crystal, space group, case, functional, remark, result
Zn8Se3Te5, Cm, "Bi substituting for Te (site 5 of 5), 20% Bi", r²SCAN, -, unit-cell edge length a 28.95 Å; length of lattice vector b 4.098 Å; unit-cell edge length c 7.398 Å; average distance from the impurity site to the 4 nearest atoms 2.706 Å; relative change in mean atomic volume 0.635 %
SrNbIr, P4/nmm, "W_{Nb} center, substituted fraction x = 1/8", r²SCAN, -, unit-cell edge length a 4.552 Å; unit-cell edge length c 7.352 Å; average distance from the impurity site to the 4 nearest atoms 2.520 Å; relative change in mean atomic volume -0.314 %
Ge₃Sn₂SiN₈, Pm, "Al_{Sn} center (site 1 of 2), substituted fraction x = 1/4", r²SCAN, -, unit-cell edge length a 8.119 Å; length of lattice vector b 3.122 Å; unit-cell edge length c 8.158 Å; average distance from the impurity site to the 4 nearest atoms 1.848 Å; relative change in mean atomic volume -2.261 %
MnFe₃Co, I4mm, -, PBEsol, -, unit-cell edge length a 2.781 Å; unit-cell edge length c 14.07 Å
PdAl₂, Pnma, "Ga_{Al} center (10-fold site), substituted fraction x = 1/16", r²SCAN, -, unit-cell edge length a 5.490 Å; length of lattice vector b 4.090 Å; unit-cell edge length c 8.085 Å; average distance from the impurity site to the 10 nearest atoms 2.721 Å; relative change in mean atomic volume 1.393 %
langasite-type Ca₃Al₃Si₂NbO₁₄, -, "Hg_{Al} center, substituted fraction x = 1/6", HSE06, -, unit-cell edge length a 8.117 Å; unit-cell edge length c 4.986 Å; average distance from the impurity site to the 4 nearest atoms 2.146 Å; relative change in mean atomic volume 4.128 %
ZrSn₃S₅Se₃, P3m1, "Te_{S} center (site 3 of 5), substituted fraction x = 1/15", r²SCAN+D3(BJ), -, unit-cell edge length a 3.738 Å; unit-cell edge length c 24.48 Å; average distance from the impurity site to the 3 nearest atoms 2.909 Å; relative change in mean atomic volume 1.931 %
CuSnBi, F4̄3m, "Sb_{Sn} center, substituted fraction x = 1/8", r²SCAN, -, unit-cell edge length a 6.635 Å; average distance from the impurity site to the 4 nearest atoms 2.843 Å; relative change in mean atomic volume 0.328 %
CrFe2AlB4, Pmmm, "Ga substituting for Al, 1 in 4", r²SCAN, -, unit-cell edge length a 2.905 Å; length of lattice vector b 2.911 Å; unit-cell edge length c 8.048 Å; average distance from the impurity site to the 2 nearest atoms 2.241 Å; relative change in mean atomic volume 0.107 %
Tl₂Sn₂S₃, C2/c, "In_{Sn} center, substituted fraction x = 1/8", r²SCAN, -, unit-cell edge length a 14.51 Å; length of lattice vector b 8.093 Å; unit-cell edge length c 7.110 Å; average distance from the impurity site to the 4 nearest atoms 2.673 Å; relative change in mean atomic volume -0.028 %
TaPd₂, Immm, "substitutional vanadium on the Pd site, substituted fraction x = 1/18", r²SCAN, -, unit-cell edge length a 2.861 Å; length of lattice vector b 3.864 Å; unit-cell edge length c 8.457 Å; average distance from the impurity site to the 12 nearest atoms 2.801 Å; relative change in mean atomic volume 0.336 %
Cu2As2ClF9, P1, far pair, r²SCAN+D3(BJ), not the ground state, unit-cell edge length a 6.986 Å; length of lattice vector b 8.447 Å; unit-cell edge length c 8.362 Å; d_min(Cl–Cl) 4.137 Å
AuAgIn, P3m1, "Pb_{In} center (site 4 of 4), substituted fraction x = 1/16", r²SCAN, -, unit-cell edge length a 3.216 Å; unit-cell edge length c 26.61 Å; average distance from the impurity site to the 12 nearest atoms 3.125 Å; relative change in mean atomic volume 1.105 %
Fe₂RhPd, P4/mmm, -, r²SCAN, -, unit-cell edge length a 2.799 Å; unit-cell edge length c 6.889 Å
OsHBr₆, C2/m, -, HSE06+D3, -, unit-cell edge length a 6.871 Å; length of lattice vector b 11.64 Å; unit-cell edge length c 6.507 Å; crystallographic density Dx 4.650 g/cm3; mean nearest-neighbour distance 2.152 Å; β (conventional cell) 113.0 deg
MgPtPdAg, Pmmm, -, r²SCAN, -, unit-cell edge length a 3.850 Å; length of lattice vector b 4.012 Å; unit-cell edge length c 4.084 Å
ScSCl, Pmmn, "Sn_{Sc} center, substituted fraction x = 1/8", r²SCAN+D3(BJ), -, unit-cell edge length a 3.705 Å; length of lattice vector b 5.122 Å; unit-cell edge length c 7.346 Å; average distance from the impurity site to the 6 nearest atoms 2.629 Å; relative change in mean atomic volume 1.522 %
Ba3Sc4O9, R-3m, "Ti substituting for Sc (site 2 of 2), 1 in 12", HSE06, -, unit-cell edge length a 5.770 Å; unit-cell edge length c 23.74 Å; average distance from the impurity site to the 6 nearest atoms 2.065 Å; relative change in mean atomic volume -0.602 %
Ti₂Ag, I4/mmm, "Y_{Ag} center, substituted fraction x = 1/9", r²SCAN, -, unit-cell edge length a 2.904 Å; unit-cell edge length c 12.48 Å; average distance from the impurity site to the 12 nearest atoms 3.008 Å; relative change in mean atomic volume 2.707 %
Ca3ZnMnO6, R-3c, "Mg substituting for Zn, 1 in 4", r²SCAN, not the ground state, unit-cell edge length a 9.112 Å; unit-cell edge length c 10.56 Å; average distance from the impurity site to the 6 nearest atoms 2.120 Å; relative change in mean atomic volume -0.079 %
TaNbW₂Se₈, P3m1, "In_{W} center (site 2 of 2), substituted fraction x = 1/8", r²SCAN+rVV10, -, unit-cell edge length a 3.418 Å; unit-cell edge length c 25.95 Å; average distance from the impurity site to the 6 nearest atoms 2.678 Å; relative change in mean atomic volume 1.981 %
AgCuPS₄, I4̄, "Ge_{P} center, substituted fraction x = 1/5", r²SCAN, -, unit-cell edge length a 5.920 Å; unit-cell edge length c 8.670 Å; average distance from the impurity site to the 4 nearest atoms 2.215 Å; relative change in mean atomic volume 0.348 %
GeSi6C, Pmm2, "As substituting for Si (site 1 of 6), 1 in 48", r²SCAN, -, unit-cell edge length a 3.675 Å; length of lattice vector b 3.675 Å; unit-cell edge length c 10.45 Å; average distance from the impurity site to the 4 nearest atoms 2.370 Å; relative change in mean atomic volume 0.096 %
Y2RhPd, P4/mmm, "Ni substituting for Pd, 1 in 8", r²SCAN, -, unit-cell edge length a 3.438 Å; unit-cell edge length c 6.955 Å; average distance from the impurity site to the 8 nearest atoms 2.984 Å; relative change in mean atomic volume -0.620 %